Simulation summary

At the SevenNet-0 (machine-learned potential) level, Sn$_2$PbSi$_5$ [No. 6] (+3.6% biaxial strain in the (001) plane) shows an energy relative to the unstrained structure of 12.56 meV/atom and an average of the two in-plane principal stresses (tension taken as positive) of 1.905 GPa.
At the GGA-PBE level, YSc$_2$In$_2$N$_5$ [No. 71] (+0.8% biaxial strain in the (001) plane) shows an energy relative to the unstrained structure of 1.858 meV/atom and an average of the two in-plane principal stresses (tension taken as positive) of 2.887 GPa.
According to MACE-MPA-0 (machine-learned potential), PtNi3Si4 [Pm] (+1% biaxial strain in the (001) plane) has an energy relative to the unstrained structure of 1.840 meV/atom and an average of the two in-plane principal stresses (tension taken as positive) of 2.246 GPa.
According to EAM (force field), ε-iron (+1.5% biaxial strain in the (10-10) plane) has an energy relative to the unstrained structure of -25.14 meV/atom and an average of the two in-plane principal stresses (tension taken as positive) of -2.854 GPa.
At the PET-OMAD-S (machine-learned potential) level, InGaAsSb [No. 25] (+1.2% uniaxial strain along [100]) shows an energy relative to the unstrained structure of 0.869 meV/atom and a tension-positive uniaxial stress of 0.816 GPa.
At the SevenNet-0 (machine-learned potential) level, SiSn [No. 8] (+0.75% uniaxial strain along [010]) shows an energy relative to the unstrained structure of 0.170 meV/atom and a tension-positive uniaxial stress of 0.268 GPa.
At the PET-OMAD-S (machine-learned potential) level, NbWTi2O8 [P2/m] (ε_biax = +2% in the (010) plane) shows an energy relative to the unstrained structure of 9.855 meV/atom and an average of the two in-plane principal stresses (tension taken as positive) of 7.200 GPa.
At the EAM (force field) level, Fe$_2$Pt$_3$PdNi$_2$ [No. 25] (-2.4% uniaxial strain along [001]) shows an energy relative to the unstrained structure of 1.248 meV/atom and a tension-positive uniaxial stress of -1.180 GPa.
According to SevenNet-l3i5 (machine-learned potential), Sn$_2$GeSi$_3$N$_8$ [No. 6] (-3% biaxial strain in the (001) plane) has an energy relative to the unstrained structure of 20.78 meV/atom and an average of the two in-plane principal stresses (tension taken as positive) of -8.729 GPa.
According to PET-OMat-S (machine-learned potential), MgTiGeO$_5$ [No. 38] (+4.5% biaxial strain in the (100) plane, other dimensions held) has an energy relative to the unstrained structure of 49.92 meV/atom and an average of the two in-plane principal stresses (tension taken as positive) of 13.88 GPa.
According to GGA-PBE, tetragonal perovskite lead titanate (+1.6% uniaxial strain along [001], other dimensions held) has an energy relative to the unstrained structure of 0.211 meV/atom and a tension-positive uniaxial stress of 0.713 GPa.
According to GGA-PBEsol, FePtPdNi [No. 47] (+1.5% biaxial strain in the (010) plane, other dimensions held) (remark: doubtful) has an energy relative to the unstrained structure of 8.311 meV/atom.
At the rev-vdW-DF2 level, scandium oxide (Sc$_2$O$_3$) [No. 167] (-3% uniaxial strain along [1-100]) shows an energy relative to the unstrained structure of 7.805 meV/atom and a tension-positive uniaxial stress of -7.083 GPa.
At the GFN1-xTB (tight binding) level, CoPtNi2Si4 [Pm] (+2% biaxial strain in the (010) plane) (remark: doubtful: it relaxed to a cell whose proportions differ from the given one's by over 8%) shows an energy relative to the unstrained structure of 4.449 meV/atom and an average of the two in-plane principal stresses (tension taken as positive) of 2.393 GPa.
According to GGA-PBEsol, Pb$_2$TeSeO$_6$ [No. 6] (-1% uniaxial strain along [010]) has an energy relative to the unstrained structure of 0.430 meV/atom and a tension-positive uniaxial stress of -0.675 GPa.
According to PET-OMAD-S+D3(BJ) (machine-learned potential), 15R-SiC [R3m] (-1.2% biaxial strain in the (0001) plane) has an energy relative to the unstrained structure of 5.505 meV/atom and an average of the two in-plane principal stresses (tension taken as positive) of -7.363 GPa.
According to GGA-PBEsol, Sr$_2$ZrTiO$_6$ [No. 87] (+3% biaxial strain in the (110) plane) has an energy relative to the unstrained structure of 24.49 meV/atom and an average of the two in-plane principal stresses (tension taken as positive) of 9.955 GPa.
At the SevenNet-0 (machine-learned potential) level, MnFeNi$_6$ [No. 123] (+1.5% biaxial strain in the (001) plane) shows an energy relative to the unstrained structure of 2.645 meV/atom and an average of the two in-plane principal stresses (tension taken as positive) of 2.453 GPa.
At the PET-OMAD-S (machine-learned potential) level, TiNbC2 [R-3m] (+3.6% shear strain between [1-100] and [11-20]) shows an energy relative to the unstrained structure of 6.463 meV/atom and a tangential stress of 5.649 GPa.
At the PET-OMAD-S (machine-learned potential) level, ZrSi$_2$N$_4$ [No. 6] (-2% uniaxial strain along [100]) shows an energy relative to the unstrained structure of 1.814 meV/atom and a tension-positive uniaxial stress of -2.308 GPa.
At the PET-MAD-S 1.6 (machine-learned potential) level, HfCoNiSi$_2$ [No. 119] (-0.8% biaxial strain in the (001) plane) shows an energy relative to the unstrained structure of 1.427 meV/atom and an average of the two in-plane principal stresses (tension taken as positive) of -2.180 GPa.
At the PET-MAD-S 1.6+D3(BJ) (machine-learned potential) level, Ba$_3$Cd$_2$As$_4$ [No. 12] (-2.4% uniaxial strain along [010]) shows an energy relative to the unstrained structure of 3.345 meV/atom and a tension-positive uniaxial stress of -1.520 GPa.
According to PET-MAD-S 1.6 (machine-learned potential), orthorhombic zinc germanium nitride (-0.5% biaxial strain in the (001) plane) has an energy relative to the unstrained structure of 0.726 meV/atom and an average of the two in-plane principal stresses (tension taken as positive) of -2.070 GPa.
According to MACE-MPA-0 (machine-learned potential), Ta$_3$Nb$_4$N$_7$ [No. 139] (-2% biaxial strain in the (001) plane) has an energy relative to the unstrained structure of 13.82 meV/atom and an average of the two in-plane principal stresses (tension taken as positive) of -10.57 GPa.